SrCuP in P63/mmc, Si substituting for P, 1 in 8 / r2SCAN meta-GGA / energy of substitution: 1.65 eV